Simulation summary

CaCu5-type SrCu5 [P6/mmm], cell and coordinates from the r²SCAN meta-GGA | r2SCAN + Boltzmann transport with a constant mean free path (remark: this method missed its lab check; a component's sign depends on the scattering that is assumed) | initial slope dρ_H/dB of the ordinary Hall resistivity for B ∥ a at 295 K (negative if electron-like): -0.449 ×10⁻¹⁰ m³/C | normal Hall coefficient at 295 K in a weak magnetic field parallel to c (negative for n-type conduction): -2.75 ×10⁻¹⁰ m³/C | orientation-averaged normal Hall coefficient at 295 K (low field, negative for n-type conduction): -1.22 ×10⁻¹⁰ m³/C
L12 NbRu3, cell and coordinates from the r²SCAN meta-GGA | r2SCAN + SOC + Boltzmann transport with a constant relaxation time (remark: the same calculation in r2SCAN missed its lab check on Hall coefficients for a constant mean free path) | normal Hall coefficient at 295 K (low field, negative for n-type conduction): 1.42 ×10⁻¹⁰ m³/C
LiMg2Tl [Fm-3m], cell and coordinates from the r²SCAN meta-GGA | PBEsol + Boltzmann transport with a constant relaxation time (remark: the same calculation in r2SCAN missed its lab check on Hall coefficients for a constant mean free path; the lattice has imaginary phonons at 295 K in one or more functionals) | normal Hall coefficient at 295 K (low field, negative for n-type conduction): 5.27 ×10⁻¹⁰ m³/C
Li [Fm-3m], r2SCAN structure | HSE06 + Boltzmann transport with a constant mean free path (remark: the same calculation in r2SCAN missed its lab check) | normal Hall coefficient at 295 K (low field, negative for n-type conduction): -1.25 ×10⁻¹⁰ m³/C